With HSEsol, we obtain for the (111) surface of Ra2Sn in Fm-3m (19.6 Å film) a calculated electronic band gap of 0.17 eV. Calculations on Ba3SrBi2S in Immm with HSE06 hybrid DFT yield a calculated electronic band gap of 1.01 eV. Calculations on Zn2Lu2AlGaSe2Te6 in P1 with DFT (PBEsol) yield a calculated electronic band gap of 0.74 eV. Calculations on a (311)-oriented surface of L12 VPt3 (7.0 Å thick layer) with r2SCAN meta-GGA yield a calculated electronic band gap of 0.00 eV. Calculations on a (010)-oriented surface of Y2ScIn3Se6 in C2/m (12.0 Å thick layer) with HISS yield a calculated electronic band gap of 1.40 eV. Calculations on CsScMnBr6 in P312 with HSE06 hybrid DFT yield a calculated electronic band gap of 4.07 eV. With HSE12, we obtain for a (10-10)-oriented surface of MgAg3Zn3 in P6_3/m (13.0 Å thick layer) a calculated electronic band gap of 0.00 eV. With HSE06 hybrid DFT, we obtain for the (110) surface of Ba3LaAg4 in P4/mmm (5.6 Å film) a calculated electronic band gap of 0.00 eV. With r2SCAN meta-GGA, we obtain for a (010)-oriented surface of Au4InSn2 in Pbam (10.4 Å thick layer) a calculated electronic band gap of 0.00 eV. With SG4, we obtain for a (100)-oriented surface of ordered Zr0.75Ti0.25O2 in Cmmm (10.1 Å thick layer) a calculated electronic band gap of 2.31 eV. Calculations on a (010)-oriented surface of Sc6GeTe5 in C2/m (6.1 Å thick layer) with HSEsol yield a calculated electronic band gap of 0.00 eV. With HSE06 hybrid DFT, we obtain for a (101)-oriented surface of Rb2OsO4 in I-42m (10.2 Å thick layer) a calculated electronic band gap of 2.50 eV. Calculations on CoPSe in P2_1/c with HSE06 hybrid DFT yield a calculated electronic band gap of 0.94 eV. With DFT-LDA, we obtain for a (100)-oriented surface of MnCoZn2 in I4/mmm (7.3 Å thick layer) a calculated electronic band gap of 0.00 eV. Calculations on LaPdSi in P6_3/mmc with HSE12s yield a calculated electronic band gap of 0.00 eV. Calculations on Cu2InAlSe4 in I-42m with DFT (PBEsol) (remark: doubtful: the gap is so narrow that the bands may be crossed or inverted) yield a calculated electronic band gap of 0.06 eV.